Computed values

Li2BeCl4 (I-42m) | r2SCAN | hydrostatic piezoelectric strain constant: 0.0 pC/N | max. piezoelectric shear coefficient d$_{shear}$: 18.9 pC/N | max. thickness-shear k²: 4.4 %
K$_2$O$_{13}$W$_4$ (C2) | r2SCAN | hydrostatic piezoelectric strain constant: 10.3 pC/N | lowest principal piezoelectric d coefficient (E ∥ polar axis): -16.1 pC/N | max. piezoelectric shear coefficient d$_{shear}$: 38.5 pC/N | max. thickness-shear k²: 21.3 %
BaGe$_3$O$_9$Ti (P-6c2) | r2SCAN | hydrostatic piezoelectric strain constant: 0.0 pC/N | max. piezoelectric shear coefficient d$_{shear}$: 2.1 pC/N | max. thickness-shear k²: 0.2 %
NbO$_5$V (Cc) | r2SCAN | hydrostatic piezoelectric strain constant: 9.9 pC/N | max. piezoelectric shear coefficient d$_{shear}$: 27.6 pC/N | max. thickness-shear k²: 12.2 %
BrCl$_2$NaSr (P6$_3$mc) | r2SCAN | hydrostatic piezoelectric strain constant: 36.0 pC/N | max. piezoelectric shear coefficient d$_{shear}$: 65.3 pC/N | max. thickness-shear k²: 18.2 %
ordered Zr$_{0.5}$Ti$_{0.5}$O$_2$ (Pc) | r2SCAN | hydrostatic piezoelectric strain constant: 4.3 pC/N | max. piezoelectric shear coefficient d$_{shear}$: 27.5 pC/N | max. thickness-shear k²: 15.6 %
AlLi2Cl5 (No. 4) | r²SCAN+rVV10 | hydrostatic piezoelectric strain constant: 6.3 pC/N | lowest principal piezoelectric d coefficient (E ∥ polar axis): -4.7 pC/N | max. piezoelectric shear coefficient d$_{shear}$: 31.2 pC/N | max. thickness-shear k²: 11.4 %
CuLa$_3$S$_7$Sn (P6$_3$) | r2SCAN | hydrostatic piezoelectric strain constant: 16.0 pC/N | lowest principal piezoelectric d coefficient (E ∥ polar axis): -25.0 pC/N | max. piezoelectric shear coefficient d$_{shear}$: 70.9 pC/N | max. thickness-shear k²: 22.8 %
N$_3$PTi (Amm2) | r2SCAN | hydrostatic piezoelectric strain constant: 1.0 pC/N | lowest principal piezoelectric d coefficient (E ∥ polar axis): -2.8 pC/N | max. piezoelectric shear coefficient d$_{shear}$: 33.2 pC/N | max. thickness-shear k²: 13.5 %
F$_4$I$_2$KO$_4$Rb (P2$_1$) | r²SCAN+rVV10 | hydrostatic piezoelectric strain constant: 6.4 pC/N | lowest principal piezoelectric d coefficient (E ∥ polar axis): -8.1 pC/N | max. piezoelectric shear coefficient d$_{shear}$: 21.1 pC/N | max. thickness-shear k²: 8.2 %
DyGaO$_3$ (P6$_3$cm) | r2SCAN | hydrostatic piezoelectric strain constant: 0.0 pC/N | lowest principal piezoelectric d coefficient (E ∥ polar axis): -0.3 pC/N | max. piezoelectric shear coefficient d$_{shear}$: 0.8 pC/N | max. thickness-shear k²: 0.1 %